Compound; Space group; System; Method; Result
K5V3F14; P4/mnc, no. 128; -; r2SCAN+U; "mass density 3.03 g/cm^3; energy relative to the most stable decomposition products -7 meV per atom"
Zr4Co2In4Sn; Cmmm, no. 65; -; DFT-r2SCAN; magnetic moment 0.00 μB/atom
In3VO6; R3, no. 146; -; r2SCAN+U; "largest atomic magnetic moment 1.56 Bohr magnetons; J_s 0.00 T; energy of the lowest non-ferromagnetic order relative to the ferromagnetic state -2 meV per magnetic atom"
AlTi7N8; Fm-3m; -; DFT-r2SCAN; incompressibility 293 GPa
Cs3LaBi2O6; P-3m1, no. 164; -; r2SCAN+rVV10; LTC in the direction of easiest heat flow at 300 K from the phonon Boltzmann equation at the r2SCAN level 2.36 W/m-K
(011)-oriented anticotunnite dirubidium sulfide surface; -; -; r2SCAN+rVV10; valence band maximum below the vacuum level 2.74 eV
InGa3O6; Cm; -; r2SCANh; total (electronic + ionic) dielectric constant 13.4
Sc3AuO; I4/mcm; (211) surface; DFT-r2SCAN; E_vac − E_F 3.64 eV
Zn2AlO2N; Cmc21, no. 36; -; DFT-HSE06; calculated band gap E_g 3.28 eV
BaRh; Cmcm, no. 63; -; G0W0@r2SCAN; "excited-electron lifetime at 2 eV from one-shot GW 3.91 fs; hot-electron inelastic mean free path at 2 eV calculated with G0W0 1.3 nm; hot-electron inelastic mean free path at 5 eV calculated with G0W0 0.6 nm; G0W0 quasiparticle lifetime of holes 2 eV below the Fermi level 2.5 fs; inelastic mean free path (IMFP) of 2 eV holes from G₀W₀ 0.5 nm"
InAlTe3; Cc, no. 9; -; a calculation of effective masses (r2SCAN on HSE06's structure, without spin-orbit coupling); "magnitude of the exchange splitting of the conduction band edge 0.00 eV; vertical energy gap from the conduction band edge to the next band up 0.55 eV; closest approach in energy of the top valence band to the next lower band around the VBM 0.14 eV; hole effective mass in the lightest direction 0.46 m0; largest principal effective mass of holes 8.54 m0; energy separation between the VBM and the opposite-spin valence band edge 0.00 eV"
(102)-oriented Ag2CdSiTe4 surface; I-42m, no. 121; -; DFT-r2SCAN; γ_surf 0.29 J/m²
CoNi7; Fm-3m, no. 225; -; DFT-r2SCAN; incompressibility 217 GPa
CsSbS2; P21/c, no. 14; -; HSE06, on the structure from r2SCAN+rVV10, of the electrons alone, at long wavelengths; "optical birefringence from the HSE06 hybrid functional 0.416; refractive index from the HSE06 hybrid functional 2.254"
Ba3BiBO3; P63/mmc, no. 194; -; r2SCAN+rVV10; heat of formation -2.53 eV/atom
MgBeTe2; I-42d, no. 122; -; PBE0; magnetic moment 0.00 μB/atom
(310)-oriented ordered Hg0.2Cd0.8Te surface; I-4, no. 82; -; DFT-r2SCAN; γ_surf 0.32 J/m²
CdSn2As2; R-3m, no. 166; -; r2SCAN+rVV10; red-green coordinate a* minus yellow-blue coordinate b* 6.8
AgZn2GaS4; I-4; temperature: 600, bands: hse06, carriers: holes, doping: 19; strained cells' stresses (r2SCAN+rVV10); longitudinal (P-wave) modulus fed into AMSET 114 GPa
ordered InSe0.75S0.25; R3m, no. 160; -; r2SCAN+rVV10; "modulus of rigidity 16 GPa; Young modulus 40 GPa"
CaMg3SiN4; I41/a, no. 88; -; DFT-r2SCAN; LTC in the direction of easiest heat flow at 300 K from the phonon Boltzmann equation at the r2SCAN level 4.90 W/m-K
Sc7Ni2Te2; Imm2, no. 44; -; r2SCAN+rVV10; average volume per atom 21.3 Å3/atom
rhombohedral bismuth iron oxide; R3c, no. 161; -; DFT-HSE06; calculated minimum direct band gap 3.48 eV
(0001)-oriented Ti2VMo2 surface; R-3m, no. 166; -; DFT-r2SCAN; γ_surf 2.41 J/m²